DFT results

Compound  Symmetry  Method  Result  measured
rhombohedral Ti2Al4C5  R-3m, #166  r²SCAN  share of the positive part of the expansion at 300 K that modes with a negative Grüneisen parameter cancel, by r2SCAN 0.00 %; mean linear thermal expansion at 300 K in the full quasi-harmonic approximation by r2SCAN 7.5 10⁻⁶/K  -
zinc blende GaN  -  a calculation of effective masses (r2SCAN on HSE06's structure, without spin-orbit coupling)  density-of-states mass of the electrons 0.18 mₑ; density-of-states mass of the holes 2.92 mₑ; mean hole mass 0.92 mₑ; electron mass in the lightest direction 0.18 mₑ; electron mass in the heaviest direction 0.18 mₑ; distance from the electrons' edge to the other spin's 0.00 eV  electron mass 0.15 m_e (zincblende); GaN (hexagonal, P63mc): hole mass 0.8 m_e (300 K)
KGa3  I-4m2  r2SCAN+rVV10  shear modulus 26 GPa; Young's modulus 65 GPa  -
monoclinic La4IrO7  C2/m, #12  r²SCAN  formation energy -3.15 eV/atom  -